Crystal	Space group	System	Theory	Remark	Result
bare Mo(110) versus methylated amorphous SiO2 (a model of SiOCH), with 2.8 Si-CH3 and 1.4 OH per nm²	-	initial uptake of tricarbonyl(cycloheptatriene)molybdenum with no inhibitor, precursor at 10 Pa	transition-state theory on optB88-vdW//r2SCAN+rVV10 (no better than guessing on published processes)	r2SCAN+rVV10 missed its lab check on sticking probabilities; first steps on ideal surfaces, not a film's selectivity; one patch of a glass that a learned potential made; the limits are for a further step that takes 1 s or no time; the slab may have a lower form; this approach missed its lab check on selectivity; uptake on Mo(110) may be too high; uptake on SiOCH may be too low	lower bound on the uptake rate on Mo(110) relative to that on SiOCH at 150 °C, as log10 5.1; lower bound on the uptake rate on Mo(110) relative to that on SiOCH at 250 °C, as log10 5.4; lower bound on the uptake rate on Mo(110) relative to that on SiOCH at 350 °C, as log10 5.6; upper bound of log_10(r_Mo(110)/r_SiOCH), r = uptake rate, at 150 °C 10.8; upper bound of log_10(r_Mo(110)/r_SiOCH), r = uptake rate, at 250 °C 12.3; upper bound of log_10(r_Mo(110)/r_SiOCH), r = uptake rate, at 350 °C 12.1
Sc/Nb co-doped tetragonal HfO₂ (P42/nmc) with 6.25% Sc and 6.25% Nb on the cation sites	-	fully relaxed, single Hf₂₈Sc₂Nb₂O₆₄ SQS	DFT (r2SCAN)	the same calculation in r2SCAN+rVV10 missed its lab check	energy relative to the polar orthorhombic Pca2_1 phase 67.2 meV per formula unit
diamond cubic Si	Fd-3m	In on Si's site, charge 0, spin 1/2, about Cs symmetry, nucleus: In with 4 Si at 2.52 to 2.60 Å, part of the defect, 2.6 Å from the atom with the most spin	r2SCAN on HSE06 geometries	the cell is far too small for this state	∫(ρ↑ − ρ↓) dV over the atom's Voronoi cell 0.054 electrons
bare ruthenium(0001)	-	(2,4-dimethylpentadienyl)(ethylcyclopentadienyl)ruthenium adsorbed on a full inhibitor layer of butanal (bound by butanal → C4H7O* + ½ H2; 3.8 per nm²), less one molecule per cell,, slab cell with a surface area of 1.57 nm²	optB88-vdW//r2SCAN+rVV10	not checked against measurements	non-dissociative adsorption energy (negative if bound) -0.97 eV
free-standing Hf₀.₅Zr₀.₅O₂ slab (parent phase: polar orthorhombic Pca21, orientation: (011), cation layers: 6)	-	P ∥ c, alternating Hf/Zr planes, 1 × (OH⁻ on the P+ face, H⁺ on the P− face) adsorbed per 37 Å²	r2SCAN+rVV10	not checked against measurements	fraction of the bulk polar displacement present at the slab centre, along the bulk polar direction 109 %; abs. IP polar displacement, cations vs. anions, film center 0.228 Å; out-of-plane cation displacement relative to the anions at the slab centre (towards the positive face) 0.218 Å
a-Ta₂O₅ with a surface OH coverage of 4.7 per nm²	-	reaction O-H* + Hf(NMe2)4 → O-Hf(NMe2)3* + HNMe2 (Hf(NMe2)4 = tetrakis(dimethylamido)hafnium) at a full inhibitor layer of acetic acid (bound by AcOH + OH* → C2H3O2* + H2O; 3.9 per nm²), less one molecule per cell,, at a gas pressure of 10 Pa, in a 1.27 nm² simulation cell	transition-state theory on r2SCAN+rVV10	not checked against measurements; from a constrained structure, not a true saddle; one patch of a glass that a learned potential made; the separated products may be too high; the slab has a lower form; with estimated vibrations	log10(r_net / s⁻¹) per site at 150 °C, competing reactions neglected 4.1; log10(r_net / s⁻¹) per site at 250 °C, competing reactions neglected 4.1; log10(r_net / s⁻¹) per site at 350 °C, competing reactions neglected 3.9
ring opening of adsorbed cyclo[CCH(O)CH₂CH₂CCHCH₂CH] to CCHCH₂CHCCH₂CH₂CHO* on Ir(111)	-	-	harmonic transition-state theory on rev-vdW-DF2	this method missed its lab check on barriers	base-10 logarithm of the forward reaction rate constant in s⁻¹ at 200 °C 4.5; base-10 logarithm of the forward reaction rate constant in s⁻¹ at 300 °C 6.2; base-10 logarithm of the forward reaction rate constant in s⁻¹ at 400 °C 7.3; log10 of the reverse rate constant in s⁻¹ at 300 °C 4.9
clean (0001) surface of cobalt	-	band of the in-plane vibration of H bonded to three Co (the higher in wavenumber of 2 such; one mode per cell) at the reacting site after the step EtSH → SEt* + H* (EtSH dissociates at a bond to H), A_cell = 0.8 nm²	DFT (PBEsol)	not checked against measurements; the product may have lower forms	surface-normal component of the infrared intensity per cell 0.2 km/mol